Simulation summary

Q: What does RPBE give for F diffusion along the Σ5 (310)[001] symmetric tilt grain boundary in fcc Ir (remark: the same calculation in r2SCAN missed its lab check)?
A: The Arrhenius activation energy for diffusion along [001], including any point-defect formation term is 2.29 eV, the Arrhenius activation energy for diffusion along [1-30], including any point-defect formation term is 1.47 eV, the change in diffusion activation energy from bulk to boundary (direction of lowest activation energy) is -1.33 eV and the segregation-corrected activation energy difference, Q<sub>gb</sub> + E<sub>seg</sub> − Q<sub>bulk</sub> (easiest direction) is -2.99 eV.